Computed values

We ran HSE06 on cobalt on a lattice site (Co_Si) in elemental silicon-I (charge -1, spin 1, about Cs symmetry, nucleus: Si with 4 Si at 2.33 to 2.36 Å, 3.89 Å from the atom with the most spin, mean of 4 alike) (remark: the isotropic part lacks core polarization) and found that its ²⁹Si principal hyperfine coupling constant (smallest in magnitude) is -6.74 MHz, its ²⁹Si hyperfine parameter A_2 (principal values ordered by magnitude) is -7.03 MHz and its ²⁹Si A-tensor eigenvalue of greatest magnitude is -9.94 MHz. When the fluorine-oxygen pair (F_i–O_C) in 4H-carborundum (4H polytype, charge 0, spin 1/2, on the quasi-cubic site of C, about Cs symmetry, nucleus: Si with 4 C at 1.88 to 1.89 Å, 5.0 Å from the atom with the most spin, mean of 2 alike) is calculated with HSE06 (remark: the isotropic part lacks core polarization), the ²⁹Si principal hyperfine coupling constant (smallest in magnitude) is -22.6 MHz, the ²⁹Si hyperfine parameter A_2 (principal values ordered by magnitude) is -22.7 MHz and the ²⁹Si A-tensor eigenvalue of greatest magnitude is -25.1 MHz.